Computed values

[r²SCAN+rVV10] perovskite SrTiO3 with 1 Hf for Ti in 4 formula units, (001) film at -1% biaxial strain, space group P4, pseudocubic axes a ≤ b (remark: not checked against measurements; functionals give different space groups; for one orientation of the dopants; the cell is polar, so this may be a frozen ferroelectric's response; omits the quantum motion that keeps real SrTiO3 non-polar; includes local shifts around the defects): ionic polarization P_ion (nominal charges) = 9.6 μC/cm2
[r²SCAN+rVV10] (101) face of alpha-cristobalite SiO2 carrying 4.9 hydroxyls per square nanometre as single silanols, C atom (in C6H15O3Si; bonded to 2 H, O and C; one of 3 alike) of the adsorbed product of the step O-H* + Si(OEt)4 → O-Si(OEt)3* + EtOH, coverage 0.61 per nm² (remark: the product may have lower forms): r(C-H) = 1.09 Å, r(C-O) = 1.44 Å, bond distance R(C–C) = 1.51 Å, vertical position with respect to the top non-H surface atom prior to adsorption = 1.8 Å
[DFT-LDA] rutile (TiO2) (remark: the same calculation in r2SCAN+rVV10 missed its lab check; functionals disagree over twofold along one direction; undoped rutile TiO2 comes out much too soft): low-frequency dielectric constant (at 0 K) = 243.0
[transition-state theory on ωB97M-V//r²SCAN+rVV10] hydroxylated (-111) surface of monoclinic ZrO2, with 4.5 bridging OH groups per nm², reaction O-[C3H9Si]* + Hf(NMe2)4 → O-Hf(NMe2)3* + [C3H9Si]NMe2 (Hf(NMe2)4 = tetrakis(dimethylamido)hafnium) at a full inhibitor layer of (dimethylamino)trimethylsilane (bound by SiMe3(NMe2) + H* → SiC3H9* + C2H7N; 3.0 per nm²), less one molecule per cell,, 1.33 nm² cell, gas at 10 Pa (remark: not checked against measurements; from a constrained structure, not a true saddle; the separated products may be too high; with estimated vibrations): log10 of the net turnover frequency in s⁻¹ at 150 °C, neglecting competing reactions = -16.6, log10 of the net turnover frequency in s⁻¹ at 250 °C, neglecting competing reactions = -14.6, log10 of the net turnover frequency in s⁻¹ at 350 °C, neglecting competing reactions = -13.2